Simulation summary

formula & symmetry & system & theory & remark & result \\
\hline
Mg$_{2}$SeI$_{2}$ & P$\bar{3}$m1 & - & r²SCAN+D3(BJ) & - & mean atomic volume 28.1 Å3/atom \\
ordered In$_{0.5}$Al$_{0.5}$P & P$\bar{4}$m2 & neutral Ar interstitial, 32-atom cell, from the pure elements & LDA & doubtful: it includes the strain energy of another functional's geometry & ΔE$_{f}$ 3.97 eV \\
Li$_{3}$CuCl$_{4}$(11$\bar{2}$0) slab & R3m & 3.8 Å film & HLE16 & - & calculated VBM–CBM gap 5.04 eV \\
YPo & Fm$\bar{3}$m & - & rev-vdW-DF2 & - & calculated VBM–CBM gap 0.00 eV \\